Calculated properties

| Crystal | System | Theory | Remark | Result |
|---|---|---|---|---|
| clean monoclinic HfO2(-111) surface | Si atom (bonded to 4 H, and to O of the surface) of intact adsorbed SiH4, coverage = 0.76/nm2 | PBEsol ΔSCF on r2SCAN+rVV10 geometries | not checked against measurements; at best metastable, as a reacted form is lower | Si 2p3/2 binding energy shift relative to Si bonded to 4 H in gas-phase SiH4 -1.42 eV |
| Cu2O(111) (clean surface) | Si atom (in ClH2Si; bonded to 2 H and Cl, and to O of the surface) of reacted SiH2Cl2 (split into ClH2Si (on Cu and O) and Cl (on Cu)), coverage = 0.81/nm2 | r2SCAN ΔSCF on r2SCAN+rVV10 geometries | not checked against measurements; another termination may be more stable; the surface is metastable, as it has a lower form; includes a rearrangement of the slab; other products may be lower; less sure, as electrons probably drifted into a level that the hole pulls down | Si 2p3/2 BE shift relative to gas-phase SiH2Cl2 (Si bonded to 2 H and 2 Cl) -1.46 eV; screening part of the silicon 2p3/2 core-level shift measured from Si with 2 H and 2 Cl bonded neighbours in SiH2Cl2 vapour -1.91 eV |
| clean Ta(110) | Si atom (in C3H9Si; bonded to 3 C, and to 3 Ta of the surface) of the adsorbed product of the step SiHMe3 → SiMe3* + H*, coverage = 0.81/nm2 | RPBE ΔSCF on r2SCAN+rVV10 geometries | not checked against measurements; the product may have lower forms | core-level Si 2p3/2 binding-energy shift (relative to Si bonded to H and 3 C in gaseous SiHMe3, after adding the adsorbate-free surface's work function) -1.42 eV |